MnNa3O4 (I-42m, no. 121) by r2SCAN => conduction-band effective mass 2.48 m₀
SnMnNa2Se4 (I-4, no. 82) by PBEsol => conduction-band effective mass 0.55 m₀
In7GaSe4S4 (P3m1), -1.5% biaxial strain in the (0001) plane by r2SCAN+D3(BJ) => out-of-plane strain normal to (0001) 0.926 %
ZnTe (P63/mmc, no. 194) by PBEsol+D3 => DOS within ~0.2 eV of EF 0.273 states/eV per atom, Fermi velocity averaged over the Fermi surface 6.163 10⁵ m/s, ΔE relative to P63mc (form 1) 222.8 meV per atom
SnNbTiHf (P4mm, no. 99), -0.8% (001) biaxial strain by PET-OMAD-S (machine-learned potential) => V/N 18.8 Å3/atom
Zr4WGe3 (I4/mcm) by HSE06 => DOS within ~0.4 eV of EF 0.389 states/eV per atom
CePt (Pm-3m) by LDA => calculated Eg 0.00 eV; vs measured: CePt (CrB type, Cmcm): band gap 0 eV (a metal, no gap)
C6H12Se2 (P-1, no. 2) by rVV10 => conduction-band effective mass 2.53 m₀